WNiSi in Amm2; PBEsol; density of states N(E) averaged over approximately EF ± 0.4 eV 0.592 states/eV per atom
LaYAl4 in F-43m, Zr substituting for La, 1 in 4; SCAN; substitutional energy 0.13 eV
RuZnB4 in Pmm2, (110) surface, 9.8 Å film; optB86b-vdW; work function φ 4.47 eV
trigonal Al2BAs3 in P3m1, #156; PBEsol; calculated width of the largest electronic gap close to EF 0.380 eV; calculated HOMO-LUMO gap 0.380 eV
orthorhombic LiB2C4 in Amm2, #38, (0 1 0) surface plane, 3.9 Å film; PBEsol+D3 (remark: doubtful: it includes the strain energy of another functional's geometry); specific surface energy 4.15 J/m^2
MnP-type NiSi in Pnma, (001) surface, 5.5 Å film; LDA (remark: doubtful: it includes the strain energy of another functional's geometry); specific surface energy 2.10 J/m^2
beta-quartz GeO2 in P6_222, #180; LDA; volumetric mass density 3.597 g/cm^3; mean NN distance 1.725 Å; lattice parameter a 5.337 Å; lattice constant c 5.876 Å; avg. distance from Ge to its 4 NNs 1.725 Å [experimental value: GeO2 (amorphous): density = 3.63 g/cm³ (290 K)]
monoclinic InS in C2/m, #12, 2D sheet, 5 layers; HSE03; calculated VBM–CBM gap 1.90 eV [experimental value: bulk InS (β, orthorhombic, Pnnm): band gap = 2.07 eV (indirect)]
HfZrSiGeO8 in I-4m2; PBEsol; ΔEf -2.90 eV/atom
orthorhombic TiZrGe2O8 in Immm, #71; rigid-ion Morse (force field); bulk modulus K 263 GPa
monoclinic CSi4 in C2/m, #12; PBEsol; density of states N(E) averaged over approximately EF ± 0.4 eV 0.126 states/eV per atom
monoclinic GaAlSc4N6 in C2/m, #12, (0 1 0) surface plane, 4.6 Å film; r²SCAN; work function φ 3.06 eV
rhombohedral Au6AsPS6 in R3, #146; PET-MAD-S 1.6 (machine-learned potential); bulk modulus K 30 GPa
hexagonal TaHfN2 in P-6m2, #187, (11-20) surface plane, 7.6 Å film; PBE; specific surface energy 2.34 J/m^2
monoclinic ReMoS4 in C2/m, #12, 2D sheet, 1 layer; LDA; ΔEf -0.80 eV/atom
orthorhombic SiGe in Pmma, #51, (1 0 0) surface plane, 9.9 Å film, hydrogen-capped; LDA; ionization potential 4.62 eV